Simulation summary

Calculations on a (11-20) surface slab of Fe2LaSi (about 8 Å thick (on the ordered crystal's own axes), with Mn for the outermost Fe) with DFT (PBEsol) yield a N(E) within ~0.2 eV of EF of 0.882 states/eV per atom, a near-EF spin polarization of -9.67 % and a largest local spin magnetic moment μ_spin of 2.425 μB. Calculations on ZnTiZr4 [P4/mmm] with WC yield a N(E) within ~0.2 eV of EF of 1.304 states/eV per atom. With DFT (r2SCAN), we obtain for a (100)-oriented Bi2RhY surface [P4/nmm] (11.3 Å film) (remark: doubtful) a N(E) within ~0.2 eV of EF of 0.497 states/eV per atom. With DFT (PBEsol), we obtain for a (010)-oriented V2TaN surface [C2/m] (4.4 Å film) a N(E) within ~0.2 eV of EF of 1.080 states/eV per atom. With DFT (r2SCAN), we obtain for a (110)-oriented YMg4Ca5 surface [P4/mmm] (5.5 Å film) (remark: doubtful) a N(E) within ~0.2 eV of EF of 0.968 states/eV per atom. With SCAN+rVV10, we obtain for a (001)-oriented Sc2N surface [I41/amd] (11.8 Å film) a N(E) within ~0.2 eV of EF of 0.954 states/eV per atom. Calculations on the (110) surface of YTi2Ru3 [P4/mmm] (6.6 Å film) with DFT (PBEsol) (remark: doubtful) yield a N(E) within ~0.2 eV of EF of 1.016 states/eV per atom. Calculations on a (100)-oriented Al3Ga2Mg2 surface [C2/m] (9.5 Å film) with DFT (PBEsol) yield a N(E) within ~0.2 eV of EF of 0.298 states/eV per atom.